reaction Zr(N(CH3)2)3Cp(g) + 2 SiH4(g) → ZrSi2(s) + 3 CH3NCH2(g) + 5/2 C2H4(g) + 3 H2(g) | RPBE//rev-vdW-DF2 (remark: this method missed its lab check, putting depositions too far uphill) | electronic reaction energy 2.71 eV | reaction free energy with each gas at 1 bar (200 °C) -1.32 eV | reaction free energy with each gas at 1 bar (300 °C) -2.09 eV | reaction free energy with each gas at 1 bar (400 °C) -2.88 eV
wurtzite AlN co-doped with Zn (25% of cation sites) and Ge (25% of cation sites), cell relaxed to zero stress, single Al₂₄Zn₁₂Ge₁₂N₄₈ SQS, lowest-energy polarization inversion path found with no imposed uniformity, 48 f.u. | LDA (remark: not checked against measurements) | switching barrier 103.7 meV per formula unit